## β-Si3N4(0001) with 6.0 NH2 and 6.0 NH per nm², band of the twist of NH2 bonded to two Si (mixed with the Mo-N stretch of N bonded to Mo and Si; Si-N stretch of N bonded to Mo and Si; the lower in wavenumber of 2 such; one mode per cell) at the reacting site after the step N-H* + MoF6 → N-MoF5* + HF, 1.5 nm² cell
PBEsol results
remark: not checked against measurements; the product may have lower forms; rough, from few k-points
IR intensity per cell summed over both in-plane directions: 50 km/mol

## gas-phase reaction Fe(CO)4(NCMe) → Fe(CO)3(NCMe) + CO, NCMe: acetonitrile
r2SCAN-D4//PBE0-D3(BJ) results
remark: this method missed its lab check; a ground state's spin is unsure
bond dissociation enthalpy (BDE) at 298 K: 138.7 kJ/mol